Simulation summary

When La2Pt2Cu in C2/m is calculated with r2SCAN, the plasma frequency ω_p is 2.93 eV, the RMS Fermi velocity is 3.76 ×10⁵ m/s, the figure of merit ρ_0λ is 23.5 ×10⁻¹⁶ Ω m², the lowest plasma frequency ω_p is 2.51 eV, the Drude plasma energy (maximum over directions) is 3.14 eV and the ρλ product along the best axis is 20.6 ×10⁻¹⁶ Ω m². We ran r2SCAN on PtAu15 in P-6m2, no. 187 and found that its plasma frequency ω_p is 7.33 eV, its RMS Fermi velocity is 11.0 ×10⁵ m/s, its figure of merit ρ_0λ is 10.5 ×10⁻¹⁶ Ω m², its lowest plasma frequency ω_p is 7.24 eV, its Drude plasma energy (maximum over directions) is 7.38 eV and its ρλ product along the best axis is 10.4 ×10⁻¹⁶ Ω m². When LaZn2Ga5 in Immm, no. 71 is calculated with r2SCAN, the plasma frequency ω_p is 5.50 eV, the RMS Fermi velocity is 8.75 ×10⁵ m/s, the figure of merit ρ_0λ is 15.1 ×10⁻¹⁶ Ω m², the lowest plasma frequency ω_p is 4.08 eV, the Drude plasma energy (maximum over directions) is 6.45 eV and the ρλ product along the best axis is 11.0 ×10⁻¹⁶ Ω m². We ran r2SCAN on LaPdGe in P-6m2, no. 187 and found that its plasma frequency ω_p is 2.60 eV, its RMS Fermi velocity is 4.02 ×10⁵ m/s, its figure of merit ρ_0λ is 32.3 ×10⁻¹⁶ Ω m², its lowest plasma frequency ω_p is 1.42 eV, its Drude plasma energy (maximum over directions) is 3.03 eV and its ρλ product along the best axis is 24.5 ×10⁻¹⁶ Ω m². When HfNbGe2Sb2 in P4mm, no. 99 is calculated with r2SCAN, the plasma frequency ω_p is 3.14 eV, the RMS Fermi velocity is 5.26 ×10⁵ m/s, the figure of merit ρ_0λ is 27.9 ×10⁻¹⁶ Ω m², the lowest plasma frequency ω_p is 1.70 eV, the Drude plasma energy (maximum over directions) is 3.65 eV and the ρλ product along the best axis is 21.1 ×10⁻¹⁶ Ω m². When Ni3PtSi4 in Pmm2 is calculated with r2SCAN, the plasma frequency ω_p is 4.55 eV, the RMS Fermi velocity is 6.23 ×10⁵ m/s, the figure of merit ρ_0λ is 16.2 ×10⁻¹⁶ Ω m², the lowest plasma frequency ω_p is 3.99 eV, the Drude plasma energy (maximum over directions) is 5.14 eV and the ρλ product along the best axis is 12.1 ×10⁻¹⁶ Ω m². We ran r2SCAN on Pd2AgAu3 in Fddd, no. 70 and found that its plasma frequency ω_p is 6.07 eV, its RMS Fermi velocity is 8.90 ×10⁵ m/s, its figure of merit ρ_0λ is 12.3 ×10⁻¹⁶ Ω m², its lowest plasma frequency ω_p is 5.92 eV, its Drude plasma energy (maximum over directions) is 6.20 eV and its ρλ product along the best axis is 11.8 ×10⁻¹⁶ Ω m². When Zr3Pt3In2Al in Amm2 is calculated with r2SCAN, the plasma frequency ω_p is 3.01 eV, the RMS Fermi velocity is 5.29 ×10⁵ m/s, the figure of merit ρ_0λ is 29.3 ×10⁻¹⁶ Ω m², the lowest plasma frequency ω_p is 0.83 eV, the Drude plasma energy (maximum over directions) is 5.07 eV and the ρλ product along the best axis is 10.3 ×10⁻¹⁶ Ω m². When Ta5Ru6Cu in Immm, no. 71 is calculated with r2SCAN, the plasma frequency ω_p is 3.06 eV, the RMS Fermi velocity is 3.21 ×10⁵ m/s, the figure of merit ρ_0λ is 18.7 ×10⁻¹⁶ Ω m², the lowest plasma frequency ω_p is 2.53 eV, the Drude plasma energy (maximum over directions) is 3.89 eV and the ρλ product along the best axis is 12.0 ×10⁻¹⁶ Ω m². We ran r2SCAN on Th2Mn2Ge2C in C2/m and found that its plasma frequency ω_p is 1.51 eV, its RMS Fermi velocity is 2.13 ×10⁵ m/s, its figure of merit ρ_0λ is 49.2 ×10⁻¹⁶ Ω m², its lowest plasma frequency ω_p is 1.33 eV, its Drude plasma energy (maximum over directions) is 1.70 eV and its ρλ product along the best axis is 39.4 ×10⁻¹⁶ Ω m². When SrCaAu4Sn2 in R-3m, no. 166 is calculated with r2SCAN, the plasma frequency ω_p is 4.85 eV, the RMS Fermi velocity is 7.63 ×10⁵ m/s, the figure of merit ρ_0λ is 16.7 ×10⁻¹⁶ Ω m², the lowest plasma frequency ω_p is 4.13 eV, the Drude plasma energy (maximum over directions) is 5.17 eV and the ρλ product along the best axis is 14.8 ×10⁻¹⁶ Ω m². We ran r2SCAN on Th2Zn17-type Sm2Zn17 and found that its plasma frequency ω_p is 4.30 eV, its RMS Fermi velocity is 7.48 ×10⁵ m/s, its figure of merit ρ_0λ is 20.5 ×10⁻¹⁶ Ω m², its lowest plasma frequency ω_p is 4.23 eV, its Drude plasma energy (maximum over directions) is 4.44 eV and its ρλ product along the best axis is 19.8 ×10⁻¹⁶ Ω m². When CsCeBeSe4 in P21/m, no. 11 is calculated with r²SCAN+rVV10, the plasma frequency ω_p is 2.36 eV, the RMS Fermi velocity is 3.68 ×10⁵ m/s, the figure of merit ρ_0λ is 65.7 ×10⁻¹⁶ Ω m², the lowest plasma frequency ω_p is 0.06 eV, the Drude plasma energy (maximum over directions) is 4.08 eV and the ρλ product along the best axis is 22.2 ×10⁻¹⁶ Ω m². We ran r2SCAN on ScNiAl4 in Cmcm, no. 63 and found that its plasma frequency ω_p is 4.24 eV, its RMS Fermi velocity is 5.69 ×10⁵ m/s, its figure of merit ρ_0λ is 16.8 ×10⁻¹⁶ Ω m², its lowest plasma frequency ω_p is 2.58 eV, its Drude plasma energy (maximum over directions) is 5.18 eV and its ρλ product along the best axis is 11.7 ×10⁻¹⁶ Ω m². We ran r2SCAN on Ca2Zn3 in Immm, no. 71 and found that its plasma frequency ω_p is 4.88 eV, its RMS Fermi velocity is 6.20 ×10⁵ m/s, its figure of merit ρ_0λ is 13.8 ×10⁻¹⁶ Ω m², its lowest plasma frequency ω_p is 4.11 eV, its Drude plasma energy (maximum over directions) is 5.60 eV and its ρλ product along the best axis is 10.9 ×10⁻¹⁶ Ω m². When La2Co2PdP4 in P-4m2, no. 115 is calculated with r2SCAN, the plasma frequency ω_p is 2.57 eV, the RMS Fermi velocity is 3.62 ×10⁵ m/s, the figure of merit ρ_0λ is 28.4 ×10⁻¹⁶ Ω m², the lowest plasma frequency ω_p is 1.17 eV, the Drude plasma energy (maximum over directions) is 3.04 eV and the ρλ product along the best axis is 20.8 ×10⁻¹⁶ Ω m². When BaFeRuP2 in I-4m2, no. 119 is calculated with r2SCAN, the plasma frequency ω_p is 1.25 eV, the RMS Fermi velocity is 2.51 ×10⁵ m/s, the figure of merit ρ_0λ is 85.6 ×10⁻¹⁶ Ω m², the lowest plasma frequency ω_p is 1.19 eV, the Drude plasma energy (maximum over directions) is 1.28 eV and the ρλ product along the best axis is 75.3 ×10⁻¹⁶ Ω m². We ran r2SCAN on Hf3PtN in Cmcm, no. 63 and found that its plasma frequency ω_p is 3.41 eV, its RMS Fermi velocity is 4.14 ×10⁵ m/s, its figure of merit ρ_0λ is 18.2 ×10⁻¹⁶ Ω m², its lowest plasma frequency ω_p is 2.95 eV, its Drude plasma energy (maximum over directions) is 3.92 eV and its ρλ product along the best axis is 14.5 ×10⁻¹⁶ Ω m². We ran r2SCAN on V2Pd9Sn in P4/mmm, no. 123 and found that its plasma frequency ω_p is 2.78 eV, its RMS Fermi velocity is 3.59 ×10⁵ m/s, its figure of merit ρ_0λ is 24.3 ×10⁻¹⁶ Ω m², its lowest plasma frequency ω_p is 1.22 eV, its Drude plasma energy (maximum over directions) is 3.30 eV and its ρλ product along the best axis is 17.5 ×10⁻¹⁶ Ω m². When Ti3Pd12Al in P4/mmm is calculated with r2SCAN, the plasma frequency ω_p is 2.25 eV, the RMS Fermi velocity is 4.39 ×10⁵ m/s, the figure of merit ρ_0λ is 47.5 ×10⁻¹⁶ Ω m², the lowest plasma frequency ω_p is 1.44 eV, the Drude plasma energy (maximum over directions) is 2.56 eV and the ρλ product along the best axis is 37.1 ×10⁻¹⁶ Ω m². When LaMnRuAs2 in I-4m2, no. 119 is calculated with r2SCAN, the plasma frequency ω_p is 2.45 eV, the RMS Fermi velocity is 3.24 ×10⁵ m/s, the figure of merit ρ_0λ is 28.7 ×10⁻¹⁶ Ω m², the lowest plasma frequency ω_p is 2.02 eV, the Drude plasma energy (maximum over directions) is 2.64 eV and the ρλ product along the best axis is 25.0 ×10⁻¹⁶ Ω m². When Ca3Sb4 in Cmcm, no. 63 is calculated with r²SCAN+rVV10, the plasma frequency ω_p is 1.91 eV, the RMS Fermi velocity is 3.33 ×10⁵ m/s, the figure of merit ρ_0λ is 50.7 ×10⁻¹⁶ Ω m², the lowest plasma frequency ω_p is 1.36 eV, the Drude plasma energy (maximum over directions) is 2.29 eV and the ρλ product along the best axis is 38.8 ×10⁻¹⁶ Ω m². When Ag8Zn in I4/mmm, no. 139 is calculated with r2SCAN, the plasma frequency ω_p is 8.25 eV, the RMS Fermi velocity is 12.6 ×10⁵ m/s, the figure of merit ρ_0λ is 9.51 ×10⁻¹⁶ Ω m², the lowest plasma frequency ω_p is 7.91 eV, the Drude plasma energy (maximum over directions) is 8.41 eV and the ρλ product along the best axis is 9.40 ×10⁻¹⁶ Ω m². When Sr2AgIn6 in C2/m is calculated with r2SCAN, the plasma frequency ω_p is 4.88 eV, the RMS Fermi velocity is 8.81 ×10⁵ m/s, the figure of merit ρ_0λ is 19.1 ×10⁻¹⁶ Ω m², the lowest plasma frequency ω_p is 4.27 eV, the Drude plasma energy (maximum over directions) is 5.27 eV and the ρλ product along the best axis is 17.2 ×10⁻¹⁶ Ω m².